Within PBEsol, Os grown pseudomorphically on Pt(100) (remark: the same calculation in r2SCAN+rVV10 missed its lab check on wetting) is found to have a per-atom energy of deposited monolayer 1 relative to the unstrained bulk metal (negative if the film wets the substrate) of 1.25 eV, a formation energy per atom of monolayer 2 relative to the unstrained bulk metal of -0.26 eV, a formation energy per atom of monolayer 3 relative to the unstrained bulk metal of 0.44 eV, a change in surface free energy from the first ML at 0 K, with the metal chemical potential set to the bulk metal of 2.60 J m⁻², an average energy per atom to desorb the whole first monolayer as free atoms of 8.21 eV and a burial energy per atom of the first monolayer, below the substrate's top layer of -1.15 eV.
Within r2SCAN+rVV10, pseudomorphic Co on bare WC(0001), ending in W (remark: this method missed its lab check on wetting; the reference is hcp Co, though this method puts fcc lower) is found to have a per-atom energy of deposited monolayer 1 relative to the unstrained bulk metal (negative if the film wets the substrate) of 0.03 eV, a formation energy per atom of monolayer 2 relative to the unstrained bulk metal of 0.23 eV, a formation energy per atom of monolayer 3 relative to the unstrained bulk metal of 0.47 eV and a change in surface free energy from the first ML at 0 K, with the metal chemical potential set to the bulk metal of 0.08 J m⁻².
Pd grown pseudomorphically on Ta(110) was studied in r2SCAN+rVV10 (remark: this method missed its lab check on wetting; this method wrongly makes the bulk metal magnetic), where its per-atom energy of deposited monolayer 1 relative to the unstrained bulk metal (negative if the film wets the substrate) equals -1.14 eV, its formation energy per atom of monolayer 2 relative to the unstrained bulk metal equals 0.33 eV, its formation energy per atom of monolayer 3 relative to the unstrained bulk metal equals 0.17 eV and its change in surface free energy from the first ML at 0 K, with the metal chemical potential set to the bulk metal equals -2.38 J m⁻².
Within PBEsol, pseudomorphic Ni on bare WC(0001), ending in W (remark: the same calculation in r2SCAN+rVV10 missed its lab check on wetting) is found to have a per-atom energy of deposited monolayer 1 relative to the unstrained bulk metal (negative if the film wets the substrate) of -0.26 eV, a formation energy per atom of monolayer 2 relative to the unstrained bulk metal of 0.59 eV, a formation energy per atom of monolayer 3 relative to the unstrained bulk metal of 0.50 eV, a change in surface free energy from the first ML at 0 K, with the metal chemical potential set to the bulk metal of -0.58 J m⁻² and an average energy per atom to desorb the whole first monolayer as free atoms of 5.72 eV.
Within rev-vdW-DF2, Mo grown pseudomorphically on Zn(0001) (remark: the same calculation in r2SCAN+rVV10 missed its lab check on wetting) is found to have a per-atom energy of deposited monolayer 1 relative to the unstrained bulk metal (negative if the film wets the substrate) of 1.39 eV, a change in surface free energy from the first ML at 0 K, with the metal chemical potential set to the bulk metal of 3.72 J m⁻², an average energy per atom to desorb the whole first monolayer as free atoms of 5.37 eV and a burial energy per atom of the first monolayer, below the substrate's top layer of -0.57 eV.
Within rev-vdW-DF2, Ir grown pseudomorphically on Ti(0001) (remark: the same calculation in r2SCAN+rVV10 missed its lab check on wetting; the slab's magnetism may be an artefact) is found to have a per-atom energy of deposited monolayer 1 relative to the unstrained bulk metal (negative if the film wets the substrate) of -0.90 eV, a formation energy per atom of monolayer 2 relative to the unstrained bulk metal of 0.96 eV, a formation energy per atom of monolayer 3 relative to the unstrained bulk metal of 0.25 eV, a change in surface free energy from the first ML at 0 K, with the metal chemical potential set to the bulk metal of -1.96 J m⁻², an average energy per atom to desorb the whole first monolayer as free atoms of 8.61 eV and a burial energy per atom of the first monolayer, below the substrate's top layer of 0.01 eV.
Within rev-vdW-DF2, Mo grown pseudomorphically on Nb(100) (remark: the same calculation in r2SCAN+rVV10 missed its lab check on wetting) is found to have a per-atom energy of deposited monolayer 1 relative to the unstrained bulk metal (negative if the film wets the substrate) of 0.41 eV, a formation energy per atom of monolayer 2 relative to the unstrained bulk metal of 0.07 eV, a formation energy per atom of monolayer 3 relative to the unstrained bulk metal of 0.14 eV, a change in surface free energy from the first ML at 0 K, with the metal chemical potential set to the bulk metal of 0.60 J m⁻², an average energy per atom to desorb the whole first monolayer as free atoms of 6.35 eV and a burial energy per atom of the first monolayer, below the substrate's top layer of -0.55 eV.
pseudomorphic Re on Mo(110) was studied in rev-vdW-DF2 (remark: the same calculation in r2SCAN+rVV10 missed its lab check on wetting), where its per-atom energy of deposited monolayer 1 relative to the unstrained bulk metal (negative if the film wets the substrate) equals 0.20 eV, its formation energy per atom of monolayer 2 relative to the unstrained bulk metal equals 0.20 eV, its formation energy per atom of monolayer 3 relative to the unstrained bulk metal equals 0.22 eV, its change in surface free energy from the first ML at 0 K, with the metal chemical potential set to the bulk metal equals 0.45 J m⁻², its average energy per atom to desorb the whole first monolayer as free atoms equals 7.88 eV and its burial energy per atom of the first monolayer, below the substrate's top layer equals 0.09 eV.
Co grown pseudomorphically on V(110) was studied in RPBE (remark: the same calculation in r2SCAN+rVV10 missed its lab check on wetting), where its per-atom energy of deposited monolayer 1 relative to the unstrained bulk metal (negative if the film wets the substrate) equals -0.25 eV, its formation energy per atom of monolayer 2 relative to the unstrained bulk metal equals 0.21 eV, its change in surface free energy from the first ML at 0 K, with the metal chemical potential set to the bulk metal equals -0.62 J m⁻², its average energy per atom to desorb the whole first monolayer as free atoms equals 4.60 eV and its burial energy per atom of the first monolayer, below the substrate's top layer equals 0.32 eV.
pseudomorphic Zn on bare TaC(100) was studied in rev-vdW-DF2 (remark: the same calculation in r2SCAN+rVV10 missed its lab check on wetting), where its per-atom energy of deposited monolayer 1 relative to the unstrained bulk metal (negative if the film wets the substrate) equals 0.31 eV, its formation energy per atom of monolayer 2 relative to the unstrained bulk metal equals -0.08 eV, its formation energy per atom of monolayer 3 relative to the unstrained bulk metal equals 0.03 eV, its change in surface free energy from the first ML at 0 K, with the metal chemical potential set to the bulk metal equals 0.50 J m⁻² and its average energy per atom to desorb the whole first monolayer as free atoms equals 0.80 eV.
Within RPBE, a pseudomorphic Os film on the bare ZrN(100) surface (remark: the same calculation in r2SCAN+rVV10 missed its lab check on wetting) is found to have a per-atom energy of deposited monolayer 1 relative to the unstrained bulk metal (negative if the film wets the substrate) of 2.46 eV, a formation energy per atom of monolayer 2 relative to the unstrained bulk metal of 0.14 eV, a formation energy per atom of monolayer 3 relative to the unstrained bulk metal of 0.58 eV, a change in surface free energy from the first ML at 0 K, with the metal chemical potential set to the bulk metal of 3.76 J m⁻² and an average energy per atom to desorb the whole first monolayer as free atoms of 5.14 eV.
Os grown pseudomorphically on Ag(110) was studied in PBEsol (remark: the same calculation in r2SCAN+rVV10 missed its lab check on wetting), where its per-atom energy of deposited monolayer 1 relative to the unstrained bulk metal (negative if the film wets the substrate) equals 3.70 eV, its formation energy per atom of monolayer 2 relative to the unstrained bulk metal equals -0.67 eV, its change in surface free energy from the first ML at 0 K, with the metal chemical potential set to the bulk metal equals 5.11 J m⁻², its average energy per atom to desorb the whole first monolayer as free atoms equals 5.76 eV and its burial energy per atom of the first monolayer, below the substrate's top layer equals -0.92 eV.